Calculated properties

formula & space group & case & theory & remark & result \\
\hline
As3In5Se3 & Cm & - & a search for surface states (r2SCAN) & may differ on a face or cut of like energy & calculated energy range of the band gap covered by surface states 0.00 eV; calculated in-gap extent of occupied surface states above the bulk VBM 0.00 eV; calculated intrusion of empty surface bands into the bulk gap 0.00 eV \\
magnesium metagermanate ilmenite & - & - & a search for surface states (r2SCAN) & - & calculated energy range of the band gap covered by surface states 0.20 eV; calculated in-gap extent of occupied surface states above the bulk VBM 0.08 eV; calculated intrusion of empty surface bands into the bulk gap 0.12 eV \\
beta-NaFeO2-type magnesium silicon nitride & - & face: (3 2 0) & a search for surface states (r2SCAN) & - & calculated energy range of the band gap covered by surface states 3.93 eV; calculated in-gap extent of occupied surface states above the bulk VBM 1.59 eV; calculated intrusion of empty surface bands into the bulk gap 2.33 eV \\
BeGa2S4 & I-4 & - & a search for surface states (r2SCAN) & - & calculated energy range of the band gap covered by surface states 0.90 eV; calculated in-gap extent of occupied surface states above the bulk VBM 0.84 eV; calculated intrusion of empty surface bands into the bulk gap 0.06 eV \\
chalcopyrite magnesium germanium arsenide & - & face: (1 0 2) & a search for surface states (r2SCAN+rVV10) & - & calculated energy range of the band gap covered by surface states 0.45 eV; calculated in-gap extent of occupied surface states above the bulk VBM 0.01 eV; calculated intrusion of empty surface bands into the bulk gap 0.43 eV \\
AlBO4Pb & Pnma & face: (0 1 2) & a search for surface states (r2SCAN) & - & calculated energy range of the band gap covered by surface states 0.01 eV; calculated in-gap extent of occupied surface states above the bulk VBM 0.00 eV; calculated intrusion of empty surface bands into the bulk gap 0.01 eV \\
wurtzite AlN & P63mc & face: (1 1 0) & a search for surface states (r2SCAN) & - & calculated energy range of the band gap covered by surface states 1.12 eV; calculated in-gap extent of occupied surface states above the bulk VBM 0.12 eV; calculated intrusion of empty surface bands into the bulk gap 1.01 eV \\
lakargiite (calcium zirconate) & - & face: (0 0 1), atoms: as cut & a search for surface states (r2SCAN) & - & calculated energy range of the band gap covered by surface states 2.05 eV; calculated in-gap extent of occupied surface states above the bulk VBM 2.01 eV; calculated intrusion of empty surface bands into the bulk gap 0.04 eV \\
defect chalcopyrite ZnGa2Se4 & I-4 & face: (1 0 2) & a search for surface states (r2SCAN) & - & calculated energy range of the band gap covered by surface states 0.59 eV; calculated in-gap extent of occupied surface states above the bulk VBM 0.59 eV; calculated intrusion of empty surface bands into the bulk gap 0.00 eV \\
Cu2S3SeSnZn & P1 & - & a search for surface states (r2SCAN) & may differ on a face or cut of like energy; a learned potential puts a cut that couldn't be used 0.07 J/m² lower & calculated energy range of the band gap covered by surface states 0.45 eV \\
AgAlS4Zn2 & I-42m & face: (1 1 0) & a search for surface states (r2SCAN+rVV10) & - & calculated energy range of the band gap covered by surface states 0.07 eV; calculated in-gap extent of occupied surface states above the bulk VBM 0.07 eV; calculated intrusion of empty surface bands into the bulk gap 0.00 eV \\
Ag3P7Pb & P21/m & face: (0 0 1) & a search for surface states (r2SCAN) & a narrow gap among heavy atoms, without spin-orbit coupling & calculated energy range of the band gap covered by surface states 0.08 eV; calculated in-gap extent of occupied surface states above the bulk VBM 0.01 eV; calculated intrusion of empty surface bands into the bulk gap 0.07 eV \\
Sr3Si2As4 & C2/c & face: (0 0 1), atoms: as cut & a search for surface states (r2SCAN) & - & calculated energy range of the band gap covered by surface states 0.38 eV; calculated in-gap extent of occupied surface states above the bulk VBM 0.00 eV; calculated intrusion of empty surface bands into the bulk gap 0.38 eV \\
InP3O9 & P-1 & face: (1 0 0) & a search for surface states (r2SCAN) & - & calculated energy range of the band gap covered by surface states 2.72 eV; calculated in-gap extent of occupied surface states above the bulk VBM 2.47 eV; calculated intrusion of empty surface bands into the bulk gap 0.25 eV \\
kesterite copper magnesium tin selenide & - & - & a search for surface states (r2SCAN) & a learned potential puts a cut that couldn't be used 0.07 J/m² lower & calculated energy range of the band gap covered by surface states 0.27 eV \\
neodymium metaphosphate (NdP3O9) & C2221 & face: (1 1 0) & a search for surface states (r2SCAN) & 4f levels left out & calculated energy range of the band gap covered by surface states 1.03 eV; calculated in-gap extent of occupied surface states above the bulk VBM 0.56 eV; calculated intrusion of empty surface bands into the bulk gap 0.48 eV \\